r²SCAN+U predicts that Li3Cr2(PO4)2F2 (P-1) has a theoretical density of 3.25 g/cm^3 and a formation energy with respect to competing phases of 36 meV per atom. r²SCAN gives N6Sc8Zr (R-3, No. 148) a surface energy of the easiest face's energetically favored termination at the upper limit of the N chemical potential of 1.58 J/m2 and a work function of the most stable termination of the lowest-energy surface in the N-rich limit of 4.52 eV. r²SCANh predicts that In7La24LuO48 (Cm, No. 8) has a formation energy of -3.29 eV per atom. r²SCAN gives Ag6AlLi2 (P4_2/mnm, No. 136) a magnetic moment per atom of 0.00 μ_B/atom. r²SCAN predicts that a (001)-oriented CeRuTm surface (Pnma, No. 62) (slab: large) has an E_ads of H2O (r2SCAN) of -0.99 eV, an E_ads of NH3 (r2SCAN) of -1.01 eV and a ΔEad(H2O) − ΔEad(NH3) from DFT with r²SCAN of 0.019 eV. r²SCAN+rVV10 predicts that MoS10Ta4 (Cmcm, No. 63) has an interlayer slip barrier per unit area of 1.78 meV/Å^2 and a sliding energy barrier (higher value if there are two interlayer gaps) of 1.78 meV/Å^2. r²SCAN gives YZrN2 (R-3m) a formation energy of -1.98 eV per atom. HSE06 gives KSn3As3 (Pnma) a computed energy band gap of 0.84 eV. r²SCAN gives Al7V24SbO72 (P-1) a computed energy band gap of 1.31 eV. r²SCAN+rVV10 predicts that La4Se7S (P1) has a theoretical density of 6.18 g/cm^3, a formation energy with respect to competing phases of 4 meV per atom and an E_coh per atom of 5.30 eV per atom. r²SCAN+rVV10 gives Hf3Se5 (P31m) a computed energy band gap of 0.00 eV. r²SCAN+U predicts that CoLi3Mn2O6 (C2, No. 5) has a volume per atom of 8.9 A^3/atom.